{"formula": "TaTi2C", "sg": "Cmmm", "xc": "PET-OMat-S (machine-learned potential)", "Hill shear modulus [GPa]": 87.90, "E_VRH [GPa]": 221.7, "Poisson's ratio νH in the Hill approximation": 0.261, "vL (polycrystal) [km/s]": 5.737, "transverse wave speed cT in a polycrystalline solid [km/s]": 3.261, "Debye temperature from elastic constants [K]": 442.6}
{"formula": "tetragonal Ru2CoPt4Cu", "sg": "P4/mmm", "xc": "r²SCAN", "remark": "doubtful", "Hill shear modulus [GPa]": 92.65, "E_VRH [GPa]": 244.4, "C11 [GPa]": 297.8, "C12 [GPa]": 178.1, "C13 [GPa]": 186.2, "C33 [GPa]": 334.7}
{"formula": "orthorhombic Au2Ag6Bi", "sg": "Immm", "xc": "r²SCAN", "Hill shear modulus [GPa]": 22.23, "E_VRH [GPa]": 61.91, "Poisson's ratio νH in the Hill approximation": 0.392, "vL (polycrystal) [km/s]": 3.198, "transverse wave speed cT in a polycrystalline solid [km/s]": 1.346, "Debye temperature from elastic constants [K]": 170.5}
{"formula": "tetragonal Ba2LuRuO6", "sg": "P4/mmm", "xc": "SevenNet-l3i5 (machine-learned potential)", "Hill shear modulus [GPa]": 66.25, "E_VRH [GPa]": 168.8, "C11 [GPa]": 241.5, "C12 [GPa]": 80.18, "C13 [GPa]": 69.76, "C33 [GPa]": 204.7}
{"formula": "tetragonal Zr3MoC4", "sg": "I4/mmm", "xc": "PET-OMAD-S (machine-learned potential)", "Hill shear modulus [GPa]": 154.0, "E_VRH [GPa]": 380.4, "C11 [GPa]": 506.9, "C12 [GPa]": 109.8, "C13 [GPa]": 98.11, "C33 [GPa]": 525.6}
{"formula": "monoclinic MgCd2Sc6Al3", "sg": "C2/m", "xc": "MACE-MPA-0 (machine-learned potential)", "Hill shear modulus [GPa]": 41.35, "E_VRH [GPa]": 101.9, "Poisson's ratio νH in the Hill approximation": 0.233, "vL (polycrystal) [km/s]": 5.471, "transverse wave speed cT in a polycrystalline solid [km/s]": 3.229, "Debye temperature from elastic constants [K]": 386.5}
{"formula": "tetragonal MnPt3Ni12", "sg": "P4/mmm", "xc": "PET-OMat-S (machine-learned potential)", "Hill shear modulus [GPa]": 86.96, "E_VRH [GPa]": 227.0, "C11 [GPa]": 268.0, "C12 [GPa]": 159.2, "C13 [GPa]": 157.2, "C33 [GPa]": 265.1}
{"formula": "SrPdTl", "sg": "P-62m", "xc": "r²SCAN", "Hill shear modulus [GPa]": 22.16, "E_VRH [GPa]": 58.54, "C11 [GPa]": 80.36, "C12 [GPa]": 41.88, "C13 [GPa]": 43.76, "C33 [GPa]": 71.83}
{"formula": "hexagonal K2AgAuSe2", "sg": "P-6m2", "xc": "GGA-PBEsol", "Hill shear modulus [GPa]": 16.45, "E_VRH [GPa]": 42.64, "C11 [GPa]": 91.11, "C12 [GPa]": 56.13, "C13 [GPa]": 12.67, "C33 [GPa]": 32.50}
{"formula": "orthorhombic LuCo", "sg": "Cmcm", "xc": "MACE-MPA-0 (machine-learned potential)", "Hill shear modulus [GPa]": 30.26, "E_VRH [GPa]": 80.54, "Poisson's ratio νH in the Hill approximation": 0.331, "vL (polycrystal) [km/s]": 3.406, "transverse wave speed cT in a polycrystalline solid [km/s]": 1.712, "Debye temperature from elastic constants [K]": 214.9}
{"formula": "rhombohedral Sr2PtNi3", "sg": "R-3m", "xc": "MACE-MPA-0 (machine-learned potential)", "Hill shear modulus [GPa]": 37.31, "E_VRH [GPa]": 97.88, "C11 [GPa]": 135.9, "C12 [GPa]": 57.15, "C13 [GPa]": 63.36, "C33 [GPa]": 140.8}
{"formula": "orthorhombic W3CAs", "sg": "Cmcm", "xc": "PET-OMAD-S (machine-learned potential)", "remark": "doubtful: the cell is unstable against strain in DFT", "Hill shear modulus [GPa]": 39.79, "E_VRH [GPa]": 113.1, "Poisson's ratio νH in the Hill approximation": 0.421, "vL (polycrystal) [km/s]": 4.322, "transverse wave speed cT in a polycrystalline solid [km/s]": 1.592, "Debye temperature from elastic constants [K]": 225.9}
{"formula": "cubic Pb3SnO", "sg": "Pm-3m", "xc": "MACE-MPA-0 (machine-learned potential)", "Hill shear modulus [GPa]": 17.32, "E_VRH [GPa]": 47.68, "C11 [GPa]": 98.33, "C12 [GPa]": 47.21, "C44 [GPa]": 13.29, "Poisson's ratio νH in the Hill approximation": 0.376}
{"formula": "tetragonal Mn2Fe5Ni", "sg": "P4mm", "xc": "MACE-MPA-0 (machine-learned potential)", "Hill shear modulus [GPa]": 66.43, "E_VRH [GPa]": 170.3, "C11 [GPa]": 173.2, "C12 [GPa]": 100.4, "C13 [GPa]": 115.4, "C33 [GPa]": 160.7}
{"formula": "tetragonal ordered RuRhCuAl0.5Ga0.5", "sg": "P4mm", "xc": "PET-OMat-S (machine-learned potential)", "Hill shear modulus [GPa]": 72.41, "E_VRH [GPa]": 192.6, "C11 [GPa]": 239.4, "C12 [GPa]": 177.4, "C13 [GPa]": 158.5, "C33 [GPa]": 234.9}
{"formula": "orthorhombic Ni3Rh3Al2", "sg": "Pmmm", "xc": "MACE-MPA-0 (machine-learned potential)", "Hill shear modulus [GPa]": 58.54, "E_VRH [GPa]": 159.7, "Poisson's ratio νH in the Hill approximation": 0.364, "vL (polycrystal) [km/s]": 5.566, "transverse wave speed cT in a polycrystalline solid [km/s]": 2.576, "Debye temperature from elastic constants [K]": 370.5}
{"formula": "HfZr2VN4", "sg": "C2", "xc": "MACE-MPA-0 (machine-learned potential)", "Hill shear modulus [GPa]": 119.7, "E_VRH [GPa]": 308.0, "Poisson's ratio νH in the Hill approximation": 0.287, "vL (polycrystal) [km/s]": 6.864, "transverse wave speed cT in a polycrystalline solid [km/s]": 3.750, "Debye temperature from elastic constants [K]": 553.0}
{"formula": "monoclinic MgPb2SnS4", "sg": "C2/m", "xc": "GGA-PBEsol", "Hill shear modulus [GPa]": 31.36, "E_VRH [GPa]": 80.35, "Poisson's ratio νH in the Hill approximation": 0.281, "vL (polycrystal) [km/s]": 4.098, "transverse wave speed cT in a polycrystalline solid [km/s]": 2.262}
{"formula": "orthorhombic Sr2Rh2Pt", "sg": "Immm", "xc": "PET-OMat-S (machine-learned potential)", "Hill shear modulus [GPa]": 29.63, "E_VRH [GPa]": 78.98, "Poisson's ratio νH in the Hill approximation": 0.333, "vL (polycrystal) [km/s]": 3.776, "transverse wave speed cT in a polycrystalline solid [km/s]": 1.890, "Debye temperature from elastic constants [K]": 221.7}
{"formula": "rhombohedral RuInF6", "sg": "R-3m", "xc": "GGA-PBEsol", "remark": "not the ground state", "Hill shear modulus [GPa]": 5.36, "E_VRH [GPa]": 14.24, "C11 [GPa]": 22.28, "C12 [GPa]": 14.65, "C13 [GPa]": 5.33, "C33 [GPa]": 28.85}
{"formula": "trigonal CoAu2Cu3Sn6", "sg": "P3m1", "xc": "MACE-MPA-0 (machine-learned potential)", "Hill shear modulus [GPa]": 26.78, "E_VRH [GPa]": 72.18, "C11 [GPa]": 108.6, "C12 [GPa]": 68.51, "C13 [GPa]": 55.40, "C33 [GPa]": 135.6}
{"formula": "Rh2NiAl4", "sg": "R-3m", "xc": "PET-OMat-S (machine-learned potential)", "Hill shear modulus [GPa]": 65.13, "E_VRH [GPa]": 170.5, "C11 [GPa]": 247.8, "C12 [GPa]": 105.8, "C13 [GPa]": 101.7, "C33 [GPa]": 227.4}
{"formula": "Zn2SiSe4", "sg": "Fd-3m", "xc": "GGA-PBEsol", "Hill shear modulus [GPa]": 22.89, "E_VRH [GPa]": 62.31, "C11 [GPa]": 90.53, "C12 [GPa]": 67.01, "C44 [GPa]": 35.66, "Poisson's ratio νH in the Hill approximation": 0.361}
{"formula": "tetragonal ordered Cd0.5Hg0.5S0.5Se0.5", "sg": "I-4m2", "xc": "DFT-LDA", "Hill shear modulus [GPa]": 13.48, "E_VRH [GPa]": 37.69, "highest phonon frequency at q = 0 for the cell used in the calculation [cm^-1]": 286.9, "energy difference ΔE with respect to the Pmm2 ordered configuration [meV/atom]": 0.007, "Poisson's ratio νH in the Hill approximation": 0.398, "vL (polycrystal) [km/s]": 3.459}